GaN(10-10), with one NH2 on each top Ga and one H on each top N, after adsorbing 4.1 HF per nm², 0.99 nm² cell / r2SCAN+rVV10 / initial mean Bader charge of surface Ga later bonded to 2 added F 1.69 e / average Bader charge on surface Ga atoms with 2 added F, after surface modification 1.86 e / average backbond length to N before the modification for surface Ga bound to 2 of the added F (intact backbonds only) 1.954 Å / post-modification average Ga–N back-bond distance (unbroken bonds) at surface Ga sites with 2 added F 1.986 Å
initially bare diamond(100), with symmetric dimers (2×1), after adsorbing 7.9 HCl per nm², 1.01 nm² cell / r2SCAN+rVV10 (remark: r2SCAN+rVV10's magnetism here may be an artefact) / initial mean Bader charge of surface C later bonded to 1 added Cl -0.04 e / average Bader charge on surface C atoms with 1 added Cl, after surface modification 0.12 e / avg. C-C back bond length, surface before modification, intact bonds, surface C with 1 added Cl 1.469 Å / mean C–C back-bond length after modification, intact back bonds of surface C bonded to 1 added Cl 1.566 Å